band alignment in G0W0 (on r2SCAN's bands) predicts that a (100) slab of monoclinic niobium oxydiiodide (NbOI2) in C2 has a G0W0 ionization potential of 6.12 eV and a depth of the G0W0 conduction band minimum below the vacuum level at the most stable surface of 4.32 eV.